At the r2SCAN level, Rh<sub>2</sub>FeV<sub>3</sub> [Cmmm] shows an average V Bader charge of 0.99 e, an average Fe Bader charge of -0.60 e and an average Rh Bader charge of -1.19 e.
At the r2SCAN level, Ca2AgAu [Amm2] shows an average Ca Bader charge of 1.38 e, an average Ag Bader charge of -1.19 e and an average Au Bader charge of -1.57 e.
According to r²SCAN+U, Bi2CoO6 [P321] has an average Bi Bader charge of 2.43 e, an average Co Bader charge of 1.58 e and an average O Bader charge of -1.07 e.
At the r²SCAN+rVV10 level, Cu<sub>2</sub>SeBr<sub>3</sub> [C2/m] shows an average Cu Bader charge of 0.63 e, an average Se Bader charge of -0.02 e and an average Br Bader charge of -0.41 e.
At the r2SCAN level, RuFe<sub>2</sub>Nb [F-43m] shows an average Nb Bader charge of 1.11 e, an average Fe Bader charge of -0.02 e and an average Ru Bader charge of -1.08 e.
At the r2SCAN level, TiNbPt6 [P4/mmm] shows an average Ti Bader charge of 1.67 e, an average Nb Bader charge of 1.68 e and an average Pt Bader charge of -0.56 e.
At the r2SCAN level, NbZr<sub>2</sub>Y [P4/mmm] shows an average Y Bader charge of 1.01 e, an average Zr Bader charge of 0.01 e and an average Nb Bader charge of -1.04 e.
At the r2SCAN level, MnZn13 [C2/m] shows an average Mn Bader charge of 0.60 e and an average Zn Bader charge of -0.05 e.
At the r²SCAN+U level, Li6PuO6 [R-3m] shows an average Li Bader charge of 0.89 e, an average Pu Bader charge of 2.65 e and an average O Bader charge of -1.33 e.
At the r²SCAN+rVV10 level, C<sub>18</sub>H<sub>16</sub>N<sub>6</sub> [P2<sub>1</sub>/c] shows an average C Bader charge of 0.35 e, an average H Bader charge of 0.09 e and an average N Bader charge of -1.29 e.
According to r2SCAN, Nb<sub>2</sub>Ti<sub>3</sub>Zr<sub>2</sub> [C2/m] has an average Zr Bader charge of 0.47 e, an average Ti Bader charge of 0.58 e and an average Nb Bader charge of -1.33 e.
According to r²SCAN+rVV10, YTlGeSe<sub>3</sub> [P2<sub>1</sub>/m] has an average Tl Bader charge of 0.60 e, an average Y Bader charge of 1.94 e, an average Ge Bader charge of 0.58 e and an average Se Bader charge of -1.04 e.